When Sb2OF4 in Cm is calculated with r2SCAN+D3, the V/N is 16 Å³/atom. We ran r2SCAN+D4 on As1 Br1 Si1 in P3m1 and found that its magnetic moment per atom is 0.0 Bohr magnetons per atom. We ran r2SCAN on Ag2 K1 S4 Ta1 in I-42m and found that its magnetic moment per atom is 0.0 Bohr magnetons per atom. We ran PBEsol on Al1 Pt7 in Fm-3m and found that its electron-phonon-coupling-weighted log-average phonon energy is 10.7 meV, its London penetration depth λL in the clean limit is 40 nm, its superconducting coherence length in the clean limit is 793 nm and its λep⟨(ħω)²⟩ is 77 meV². When Cs2 Se2 Te1 in Cmc2_1 is calculated with r2SCAN+rVV10, the maximum longitudinal piezoelectric constant e33 is 0.46 C/m², the piezoelectric charge coefficient d33 along the direction of its maximum is 17.3 pC/N, the maximum piezoelectric voltage constant g33 is 178.6 mV m/N, the maximum shear piezoelectric coefficient is 25.9 pC/N, the hydrostatic charge constant (dh) is 18.1 pC/N and the maximum electromechanical coupling coefficient k_t² is 7.7 %. Experiment gives Na2S (Fm-3m) a cohesive energy of 2.94 eV per atom (heats of formation). Experiment gives Na2S (cubic, Fm-3m) a density of 1.856 g/cm³ (287 K). We ran PBE on Na2S (sodium monosulfide) in P-62m and found that its volumetric mass density is 2.00 g/cm3, its signed distance to the hull of all other phases (positive above) is 46 meV atom⁻¹ and its cohesive energy is 2.78 eV/atom. We ran r2SCAN+rVV10 on Br1 I1 Sc1 in P-1 and found that its maximum local magnetic moment is 0.61 μB and its saturation magnetization is 0.13 T. We ran r2SCAN+rVV10 on Al1 Cl1 Se1 in P2_1/c and found that its E_f is -1.4 eV/atom. We ran HSE06 on Br3 I1 Ta1 in Immm and found that its calculated lowest direct bandgap is 1.91 eV. We ran HSE06 on SbOF (antimony(III) oxide fluoride) in P2_12_12_1 and found that its calculated bandgap is 4.8 eV. We ran r2SCAN on B1 F6 Lu1 in Pnma and found that its E_f is -3.7 eV/atom. We ran r2SCAN+D4 on As1 Ge1 S1 in C2/m and found that its magnetic moment per atom is 0.0 Bohr magnetons per atom. When LiCuZrS3 in Cmcm is calculated with HSE06, the calculated lowest direct bandgap is 1.35 eV. When In2 O5 Sb1 in Cmcm is calculated with r2SCAN, the calculated bandgap is 0.0 eV. We ran r2SCAN on P4 Sn3 in P2_1/c and found that its V/N is 24 Å³/atom. Measurements on YbCl2 (Pbca) find a formation enthalpy of -191.1 kcal/mol (298 K). When YbCl2 (ytterbium dichloride) in Pnnm is calculated with r2SCAN+rVV10, the E_f is -2.7 eV/atom. We ran r2SCAN on In1 Rh3 Tb2 in R-3m (remark: 4f levels left out) and found that its calculated bandgap is 0.0 eV. We ran r2SCAN+rVV10 on Bi2 O6 Sn1 Tl2 in P-3 and found that its ε(0) is 22. When ZrTi2S6 in C2/m is calculated with r2SCAN+rVV10, the minimum optical vibrational frequency is 25 1/cm and the ω_max(Γ) with LO–TO splitting is 384 1/cm. We ran r2SCAN on Nb2 O5 Sr2 in P4/mmm and found that its transparency bandwidth above the lowest plasmon energy is 0.00 eV, its width of the spectral range with hyperbolic behavior is 0.00 eV, its C* is 35, its L* is 61, its color coordinate a* is 27 and its CIELAB b* is 21. We ran HSE06 on Al1 Ba2 Bi1 O6 in Fm-3m and found that its V/N is 13 Å³/atom. When Ga1 Pd1 in P2_13 is calculated with r2SCAN, the solar absorptivity of a planar surface is 42 %, the localised surface plasmon Q factor (−ε1/ε2) for 633 nm light is 0.00, the spectral reflectance at 633 nm is 56 %, the luminous transmittance in daylight (10 nm film) is 17 %, the variation of reflectance R with polarisation at 633 nm is 0 points and the plasma frequency anisotropy ωp,mid/ωp,max along the principal axes is 1. We ran r2SCAN+rVV10 on hexagonal Sb2Te in P-3m1 and found that its width of the spectral range with hyperbolic behavior is 0.00 eV, its C* is 3, its L* is 88, its color coordinate a* is 1, its CIELAB b* is -3 and its solar absorptivity of a planar surface is 31 %. We ran r2SCAN on Ba2 K2 Pt1 in R-3m and found that its volumetric mass density is 3.19 g/cm3, its signed distance to the hull of all other phases (positive above) is 6 meV atom⁻¹, its cohesive energy is 2.72 eV/atom and its electronic density of states at the Fermi level N(EF) is 0.62 per eV per atom. We ran r2SCAN+rVV10 on Rb2 Se2 Te1 in Imm2 and found that its magnetic moment per atom is 0.0 Bohr magnetons per atom. We ran r2SCAN+rVV10 on Ba1 Ca1 O6 Ti2 in Pmc2_1 and found that its volumetric mass density is 5.08 g/cm3, its signed distance to the hull of all other phases (positive above) is 33 meV atom⁻¹ and its cohesive energy is 6.60 eV/atom. We ran r2SCAN on Br2 F1 La2 N1 in Ibam and found that its calculated lowest direct bandgap is 3.07 eV. We ran vdW-DF3-opt2 on Nb1 Se1 Te1 in C2/m and found that its E_f is -0.6 eV/atom. When Ga2 In1 Lu1 O6 in Cm is calculated with r2SCAN, the electron density-of-states effective mass is 0.30 m₀, the minimum directional electron effective mass is 0.29 m₀, the m*e along the heaviest axis is 0.32 m₀, the splitting between the lowest and next conduction bands at the conduction band minimum is 3.18 eV, the density of states effective mass of holes mdh is 3.54 m₀ and the minimum eigenvalue of the hole effective-mass tensor is 1.25 m₀. When Ga1 Na1 Te2 in I4/mcm is calculated with HSE06+D3, the E_f is -0.7 eV/atom. We ran phonons alone in PBEsol, at 300 K on Al3 Ir4 Mg1 in Im-3m and found that its electronic mean free path ℓ at T = 300 K is 99.9 nm. When Ta6 Ti1 W1 in R3m is calculated with PBEsol with the coupling to phonons, the Sommerfeld constant γ is 46.35 mJ/(mol K²).